{"compound": "SnGa2Mg3", "space_group": "P4/mmm, no. 123", "method": "DFT (r2SCAN)", "remark": "metallic, and in good metals electrons carry most of the heat", "K/G": 3.10, "longitudinal speed of sound [km/s]": 4.07, "sound velocity v_T (shear mode) [km/s]": 1.93, "v_m [km/s]": 2.17, "Θ_D [K]": 237, "κ_min [W/m·K]": 0.59}
{"compound": "Zn6Cu2Ir", "space_group": "P-3m1, no. 164", "method": "DFT (r2SCAN)", "remark": "metallic, and in good metals electrons carry most of the heat", "K/G": 3.76, "longitudinal speed of sound [km/s]": 4.21, "sound velocity v_T (shear mode) [km/s]": 1.87, "v_m [km/s]": 2.11, "Θ_D [K]": 265, "κ_min [W/m·K]": 0.79}